Calculated properties

Task: estimate the HSE06 result for Hf2PtH2 (I4/mmm) (remark: without LO-TO splitting).
Answer: highest Γ-point phonon frequency 1184 cm-1

Task: estimate the r2SCAN+D3(BJ) result for InGaS3 (Cmc21, orthorhombic) (biaxially strained by +0.75% in the (010) plane) (remark: without LO-TO splitting).
Answer: highest Γ-point phonon frequency 388 cm-1

Q: What does PBEsol give for MgRh5 (R32) (+2.4% biaxial strain in the (0001) plane, other dimensions held) (remark: without LO-TO splitting)?
A: The highest Γ-point phonon frequency is 319 cm-1.

Task: estimate the HSE06 result for trinickel silicide (Ni3Si) (Pm-3m, cubic) (remark: without LO-TO splitting).
Answer: highest Γ-point phonon frequency 333 cm-1

Q: What does PET-OMat-S (machine-learned potential) give for Rb2KTlI4 (P2/m, monoclinic) (remark: without LO-TO splitting)?
A: The highest Γ-point phonon frequency is 97 cm-1.

In the lab, unstrained GeTe (rhombohedral, R3m) shows a highest zone-centre phonon of 122 cm⁻¹ (A1 mode, Raman).
Q: What does PBEsol give for rhombohedral germanium telluride (shear strain of +2.25% between the [0001] and [1-100] directions) (remark: without LO-TO splitting)?
A: The highest Γ-point phonon frequency is 122 cm-1.

Q: What does LDA give for VCoGe (P63/mmc, hexagonal) (remark: without LO-TO splitting)?
A: The highest Γ-point phonon frequency is 307 cm-1.

Q: What does PET-OMAD-S (machine-learned potential) give for Nb2H (C2/m) (remark: without LO-TO splitting)?
A: The highest Γ-point phonon frequency is 1717 cm-1.

Task: estimate the PBEsol result for Ca3NP (P63/mmc, hexagonal) (remark: without LO-TO splitting).
Answer: highest Γ-point phonon frequency 640 cm-1

Q: What does HSE06 give for InGa2P2Sb (Imm2, orthorhombic) (remark: without LO-TO splitting)?
A: The highest Γ-point phonon frequency is 340 cm-1.

Task: estimate the PET-OMat-S (machine-learned potential) result for YFe2Ga2C (P4/mmm, tetragonal) (under biaxial strain of +3% in the (001) plane, other dimensions fixed) (remark: without LO-TO splitting).
Answer: highest Γ-point phonon frequency 413 cm-1

Q: What does HSE06 give for Sb3S2 (R-3m, rhombohedral) (remark: without LO-TO splitting)?
A: The highest Γ-point phonon frequency is 222 cm-1.